- HfSi5C6 (space group R3, no. 146), under biaxial strain of +3% in the (0001) plane: CHGNet 0.3.0 (machine-learned potential) elastic strain energy 14.76 meV per atom, mean biaxial stress (tension positive) 7.713 GPa